Computed values

Q: What does LAK on r2SCAN geometries give for a Zn atom (bonded to 4 O; 2.78 Å from the defect) at an O vacancy (charge +2; the missing O was bonded to 2 In and 1 Zn; nearest metals Zn at 2.0 Å, In at 2.5 Å, In at 2.6 Å, Zn at 2.8 Å and Zn at 3.0 Å) in melt-quenched amorphous InGaZnO4 (quench rate 270 K/ps) (remark: such values missed their lab check; a learned potential made the glass; includes a lasting rearrangement of the glass)?
A: The ⁶⁷Zn quadrupole coupling C_Q (eQV_zz/h) is 26.3 MHz.

Task: estimate the r2SCAN meta-GGA result for a Zn atom (bonded to 4 O at 1.96 to 2.02 Å) in amorphous InZnO_x (In/Zn = 1/3) (quenched structure 4, no defects) (remark: such values missed their lab check; a learned potential made the glass).
Answer: ⁶⁷Zn quadrupole coupling C_Q (eQV_zz/h) 11.7 MHz and EFG asymmetry parameter η 0.63

Q: What does r2SCAN meta-GGA give for a Zn atom (bonded to 5 O; 3.32 Å from the defect) at interstitial H (charge -1; as H on metal; nearest metals Zn at 1.7 Å, Zn at 1.7 Å, Ga at 2.6 Å, Zn at 2.7 Å and Ga at 3.0 Å) in amorphous InGaZnO_x (In/Ga/Zn molar ratio 1/3/6) (remark: such values missed their lab check; a learned potential made the glass; usually not the lowest form at this charge)?
A: The ⁶⁷Zn quadrupole coupling C_Q (eQV_zz/h) is -22.5 MHz and the EFG asymmetry parameter η is 0.54.

Task: estimate the r2SCAN meta-GGA result for a Zn atom (bonded to 4 O and 1 H; to 5 O without the defect; 1.81 Å from the defect) at interstitial H (charge -1; as H on metal; nearest metals Zn at 1.7 Å, Zn at 1.8 Å, Zn at 1.9 Å, Ga at 3.1 Å and Ga at 3.5 Å) in amorphous Ga-Zn oxide (Ga:Zn = 2:1) (remark: such values missed their lab check; a learned potential made the glass; usually not the lowest form at this charge; includes a lasting rearrangement of the glass).
Answer: ⁶⁷Zn quadrupole coupling C_Q (eQV_zz/h) -14.6 MHz and EFG asymmetry parameter η 0.17

Task: estimate the HSE06 on r2SCAN geometries result for a Zn atom (bonded to 4 O; 3.55 Å from the defect) at an O vacancy (charge 0; the missing O was bonded to 2 Ga and 1 Zn; nearest metals Ga at 1.5 Å, Ga at 1.6 Å, Zn at 2.0 Å, Zn at 2.7 Å and Zn at 3.6 Å) in amorphous GaZnO_x (Ga/Zn = 1/2) (remark: such values missed their lab check; a learned potential made the glass).
Answer: ⁶⁷Zn quadrupole coupling C_Q (eQV_zz/h) -21.8 MHz

Q: What does HSE06 on r2SCAN geometries give for a Zn atom (bonded to 4 O at 1.92 to 2.03 Å) in amorphous InGaZnO_x (In/Ga/Zn molar ratio 5/1/6) (quenched structure 2, no defects) (remark: such values missed their lab check; a learned potential made the glass)?
A: The ⁶⁷Zn quadrupole coupling C_Q (eQV_zz/h) is 27.4 MHz.

Q: What does r2SCAN with semicore states give for a Zn atom (bonded to 4 O at 1.93 to 2.00 Å) in amorphous InGaZnO_x (In/Ga/Zn molar ratio 1/1/4) (quenched structure 2, no defects) (remark: such values missed their lab check; a learned potential made the glass)?
A: The ⁶⁷Zn quadrupole coupling C_Q (eQV_zz/h) is 7.0 MHz.

Q: What does HSE06 on r2SCAN geometries give for a Zn atom (bonded to 5 O at 1.88 to 2.27 Å) in amorphous InGaZnO_x (In/Ga/Zn molar ratio 2/1/1) (quenched structure 5, no defects) (remark: such values missed their lab check; a learned potential made the glass)?
A: The ⁶⁷Zn quadrupole coupling C_Q (eQV_zz/h) is -26.1 MHz.

Task: estimate the HSE06 on r2SCAN geometries result for a Zn atom (bonded to 4 O at 1.84 to 2.12 Å) in amorphous InGaZnO_x (In/Ga/Zn molar ratio 1/3/2) (quenched structure 7, no defects) (remark: such values missed their lab check; a learned potential made the glass).
Answer: ⁶⁷Zn quadrupole coupling C_Q (eQV_zz/h) -35.4 MHz

Q: What does HSE06 on r2SCAN geometries give for a Zn atom (bonded to 5 O; to 4 O without the defect; 3.36 Å from the defect) at an O vacancy (charge 0; the missing O was bonded to 1 In, 1 Ga and 1 Zn; nearest metals Ga at 1.5 Å, Zn at 1.6 Å, In at 2.2 Å, Zn at 3.3 Å and Zn at 3.4 Å) in amorphous InGaZnO_x (In/Ga/Zn molar ratio 2/1/2) (remark: such values missed their lab check; a learned potential made the glass)?
A: The ⁶⁷Zn quadrupole coupling C_Q (eQV_zz/h) is 21.3 MHz.

Q: What does r2SCAN meta-GGA give for a Zn atom (bonded to 4 O; 3.40 Å from the defect) at interstitial H (charge +1; as a hydroxyl; nearest metals Zn at 2.5 Å, Zn at 2.6 Å, In at 2.8 Å, Zn at 2.8 Å and Zn at 2.9 Å) in amorphous InGaZnO_x (In/Ga/Zn molar ratio 1/1/2) (remark: such values missed their lab check; a learned potential made the glass)?
A: The ⁶⁷Zn quadrupole coupling C_Q (eQV_zz/h) is -16.6 MHz and the EFG asymmetry parameter η is 0.75.